formula & symmetry & system & functional & result \\
\hline
rhombohedral Co3 Mn1 Y2 & R$\bar{3}$m, rhombohedral & double counting: fixed, bands: r2scan, kelvin: 600 & r2SCAN+DMFT at 600 K with a fixed double counting & relative change in ρ at one-tenth of the assumed scattering rate 18 %; thermoelectric power factor S²σ of the paramagnetic phase at 600 K from DMFT 0.0 μW/(cm K²); electronic thermal conductivity κ$_e$ in the paramagnetic state at 600 K from DMFT 12.4 W/m·K \\
Mn3Te & P-1 & double counting: fixed, bands: r2scan, kelvin: 600 & r2SCAN+DMFT at 600 K with a fixed double counting & relative change in ρ at one-tenth of the assumed scattering rate 1 %; thermoelectric power factor S²σ of the paramagnetic phase at 600 K from DMFT 0.1 μW/(cm K²); electronic thermal conductivity κ$_e$ in the paramagnetic state at 600 K from DMFT 4.9 W/m·K \\
cubic Co24 Ta5 & I$\bar{4}$3m, cubic & double counting: fixed, bands: r2scan, kelvin: 600 & r2SCAN+DMFT at 600 K with a fixed double counting & relative change in ρ at one-tenth of the assumed scattering rate 9 %; electronic thermal conductivity κ$_e$ in the paramagnetic state at 600 K from DMFT 13.9 W/m·K \\
hexagonal Fe3 Mn4 & P6/mmm, hexagonal & double counting: fixed, bands: r2scan, kelvin: 600 & r2SCAN+DMFT at 600 K with a fixed double counting & relative change in ρ at one-tenth of the assumed scattering rate 6 %; thermoelectric power factor S²σ of the paramagnetic phase at 600 K from DMFT 0.5 μW/(cm K²); electronic thermal conductivity κ$_e$ in the paramagnetic state at 600 K from DMFT 13.5 W/m·K \\
tetragonal Al3 Mn4 Si5 & P4mm, tetragonal & double counting: fixed, bands: r2scan, kelvin: 600 & r2SCAN+DMFT at 600 K with a fixed double counting & relative change in ρ at one-tenth of the assumed scattering rate 48 % \\
rhombohedral Al2 Co4 Mn1 Sc1 & R$\bar{3}$m, rhombohedral & - & r2SCAN+DMFT at 600 K with a fixed double counting & relative change in ρ at one-tenth of the assumed scattering rate 23 %; thermoelectric power factor S²σ of the paramagnetic phase at 600 K from DMFT 1.2 μW/(cm K²); electronic thermal conductivity κ$_e$ in the paramagnetic state at 600 K from DMFT 6.5 W/m·K \\
monoclinic Ba1 O8 Ru2 & C2/m, monoclinic & - & r2SCAN+DMFT at 600 K & relative change in ρ at one-tenth of the assumed scattering rate 44 %; electronic thermal conductivity κ$_e$ in the paramagnetic state at 600 K from DMFT 1.7 W/m·K; thermoelectric power factor S²σ of the paramagnetic phase at 600 K from DMFT 2.2 μW/(cm K²) \\
rhombohedral Cu3 O8 Rh4 & R$\bar{3}$m, rhombohedral & double counting: following, bands: r2scan, kelvin: 600 & r2SCAN+DMFT at 600 K & relative change in ρ at one-tenth of the assumed scattering rate 86 % \\
triclinic As3 Ba2 Ga1 Ge1 Mn3 & P1, triclinic & double counting: fixed, bands: r2scan, kelvin: 600 & r2SCAN+DMFT at 600 K with a fixed double counting & relative change in ρ at one-tenth of the assumed scattering rate 7 %; thermoelectric power factor S²σ of the paramagnetic phase at 600 K from DMFT 0.1 μW/(cm K²); electronic thermal conductivity κ$_e$ in the paramagnetic state at 600 K from DMFT 1.9 W/m·K \\
tetragonal Fe1 Mn1 N2 & P$\bar{4}$m2, tetragonal & j: 1.15, double counting: fixed, bands: r2scan, kelvin: 600 & r2SCAN+DMFT at 600 K with J = 1.15 eV and a fixed double counting & relative change in ρ at one-tenth of the assumed scattering rate 2 %; thermoelectric power factor S²σ of the paramagnetic phase at 600 K from DMFT 0.2 μW/(cm K²); electronic thermal conductivity κ$_e$ in the paramagnetic state at 600 K from DMFT 7.2 W/m·K \\
hexagonal In1 Ni1 O3 & P6$_3$/mmc, hexagonal & double counting: following, bands: r2scan, kelvin: 600 & r2SCAN+DMFT at 600 K & relative change in ρ at one-tenth of the assumed scattering rate 46 % \\
trigonal Fe5 Ge6 Te6 & P$\bar{3}$m1, trigonal & double counting: fixed, bands: r2scan, kelvin: 600 & r2SCAN+DMFT at 600 K with a fixed double counting & relative change in ρ at one-tenth of the assumed scattering rate 36 %; electronic thermal conductivity κ$_e$ in the paramagnetic state at 600 K from DMFT 4.5 W/m·K \\
tetragonal Fe1 H5 Mn2 & P4/nmm, tetragonal & double counting: fixed, bands: r2scan, kelvin: 600 & r2SCAN+DMFT at 600 K with a fixed double counting & relative change in ρ at one-tenth of the assumed scattering rate 1 %; thermoelectric power factor S²σ of the paramagnetic phase at 600 K from DMFT 1.3 μW/(cm K²); electronic thermal conductivity κ$_e$ in the paramagnetic state at 600 K from DMFT 3.0 W/m·K \\
tetragonal La1 Ni1 O4 Sr1 & I4mm, tetragonal & u: 10.0, j: 1.09, double counting: following, bands: r2scan, kelvin: 600 & r2SCAN+DMFT at 600 K with U = 10 eV and J = 1.09 eV & relative change in ρ at one-tenth of the assumed scattering rate 24 %; electronic thermal conductivity κ$_e$ in the paramagnetic state at 600 K from DMFT 3.9 W/m·K \\
hexagonal Co1 Ni3 & P$\bar{6}$m2, hexagonal & double counting: fixed, bands: r2scan, kelvin: 600 & r2SCAN+DMFT at 600 K with a fixed double counting & relative change in ρ at one-tenth of the assumed scattering rate 39 %; thermoelectric power factor S²σ of the paramagnetic phase at 600 K from DMFT 0.0 μW/(cm K²); electronic thermal conductivity κ$_e$ in the paramagnetic state at 600 K from DMFT 42.8 W/m·K \\
monoclinic B15 Be1 Cr1 Dy4 Mn3 & Pm, monoclinic & double counting: fixed, bands: r2scan, kelvin: 600 & r2SCAN+DMFT at 600 K with a fixed double counting & relative change in ρ at one-tenth of the assumed scattering rate 35 %; electronic thermal conductivity κ$_e$ in the paramagnetic state at 600 K from DMFT 4.1 W/m·K \\